crystal & space group & case & method & remark & result \\
\hline
Fr$_3$TeSe & P3 & Se$_\text{Te}^{×}$ defect (site 1 of 2), 30 atoms/cell & DFT-r2SCAN & - & mean outward shift of the defect site's first shell of neighbours -0.103 Å; largest shift of a host atom 0.121 Å \\
Al$_4$Ga$_3$InSb$_4$As$_4$ & P1 & - & PET-OMAD-S (machine-learned potential) & - & shear modulus (Hill average) 30.19 GPa; Young's modulus (Hill average) 76.65 GPa; highest zone-centre vibration of the computed cell 339.3 cm⁻¹; energy of mixing from InGa3Al4As8 and InGa3Al4Sb8 in the C2 structure 23.41 meV/atom; Poisson's ratio (Hill average) 0.269; Vickers hardness (empirical estimate) 4.559 GPa \\
Zn$_2$Cu$_4$Ca (101) surface & I4/mmm & 7.8 Å thick film & DFT-r2SCAN & - & mean distance to the nearest neighbour 2.477 Å; distance between the film's outermost nuclei 6.003 Å; shortest distance between two atoms 2.357 Å \\
1T-titanium diselenide & - & Sn$_\text{Se}$ defect, 1/18 substitution & DFT (LDA) & doubtful: it includes the strain energy of another functional's geometry & substitution energy 1.80 eV \\
CdSbP & C2 & (100) surface, 8.8 Å film & HISS & - & calculated band gap 1.35 eV \\
RbCs$_3$Te$_2$Cl$_8$Br$_4$ & P$\bar{4}$m2 & - & DFT-PBEsol & - & volume 32.6 Å³/atom \\
Na2LiCoH6 & P-3m1 & (11-20) surface, 7.5 Å film & r2SCAN+rVV10 & - & ionization energy 4.56 eV \\
GaZnTiHf & I$\bar{4}$m2 & - & DFT-PBEsol & - & lowest optical phonon at the zone centre (negative if imaginary) 155.5 cm⁻¹ \\
FeZnNa$_2$F$_6$ & Amm2 & - & optPBE-vdW & - & largest spin moment on one atom 3.646 μB \\
NiCoIr$_2$Zr$_2$Hf$_2$ & P$\bar{4}$m2 & - & DFT-HSE06 & - & calculated band gap 0.00 eV \\
cobalt(III) selenide (0001) surface & R$\bar{3}$c & 5.2 Å thick film & PBEsol+SOC & - & surface energy 0.79 J/m2 \\
VPt4S3Se7 & Cm & Bi substituting for Pt (site 4 of 4), 12.5% Bi & r2SCAN+D3(BJ) & doubtful: the cells may differ in a second way, such as a distortion that only some of them made, so their differences needn't come from the stated change & density of states within about 0.4 eV of the Fermi level 0.262 states/eV per atom; spin polarisation near the Fermi level 23.47 %; net spin moment of the cell 2.933 μB; largest spin moment on one atom 1.705 μB \\
Ta2SnO6 & C2/m & (110) surface, 3.5 Å film & HISS+SOC & doubtful: the cell's symmetry or starting geometry may have kept it from a lower structure & calculated band gap 3.94 eV \\
Mg2B & P-3m1 & - & DFT-PBEsol & - & density of states within about 0.4 eV of the Fermi level 0.308 states/eV per atom \\
MgSrBaH$_6$ & P3m1 & - & PBE0 & - & onset of strong absorption (10 per μm) 5.127 eV; reflectance at 589 nm 11.40 %; refractive index at 589 nm 2.020; extinction coefficient at 589 nm 0.000; refractive index at 193 nm 2.626; extinction coefficient at 193 nm 1.293 \\
NiIr$_9$Fe$_2$ & P4/mmm & V$_\text{Ni}^{×}$ defect, 48 atoms/cell & r2SCAN+rVV10 & - & density of states within about 0.4 eV of the Fermi level 1.027 states/eV per atom; spin polarisation near the Fermi level 14.89 %; net spin moment of the cell 30.66 μB; largest spin moment on one atom 3.201 μB \\
Ni3Sn-type InTi$_3$ & - & Zr$_\text{In}$ defect, 25% Zr doping & DFT-r2SCAN & - & lattice constant a 5.944 Å; lattice constant c 4.774 Å; mean distance from the doped site to its 12 nearest neighbours 2.962 Å; change in volume per atom 1.555 % \\
V$_2$Ta$_3$C$_5$ & - & (100) film, ≈9-Å-thick layer, film plane {211} in the underlying cubic frame, outermost Ta exchanged for W & v2-sregTM & - & density of states within about 0.2 eV of the Fermi level 0.442 states/eV per atom \\
MoNb$_2$Si & P4$_2$/mmc & - & rev-vdW-DF2 & - & density of states within about 0.4 eV of the Fermi level 0.686 states/eV per atom \\
RuScK$_2$O$_6$ & Fm$\bar{3}$m & Ca$_\text{Sc}$ defect, 1/4 substitution & DFT-r2SCAN & - & lattice constant a 8.027 Å; mean distance from the doped site to its 6 nearest neighbours 2.211 Å; change in volume per atom 2.854 % \\
CuLaCa$_2$Ba & P4/mmm & V$_\text{Ba}^{×}$ defect, 30 atoms/cell & DFT-r2SCAN & - & density of states within about 0.4 eV of the Fermi level 1.082 states/eV per atom \\
barium zirconate & I4/mcm & - & DFT-PBEsol & - & lattice constant a 5.897 Å; lattice constant c 8.380 Å \\
PtRhYSi$_2$ & Cmme & Zr$_\text{Y}$ defect, 1/6 substitution & DFT-HSE06 & doubtful: it includes the strain energy of another functional's geometry & substitution energy 1.04 eV \\
Zn$_4$AuPt$_3$ (110) surface & P4/mmm & 4.0 Å thick film & DFT-HSE06 & - & density of states within about 0.2 eV of the Fermi level 0.304 states/eV per atom \\